DFT results

boron trifluoride (BF$_3$) (space group P6$_3$/m) by BSE on r2SCAN → linear dichroism in B K-edge XAS 34.80 Mb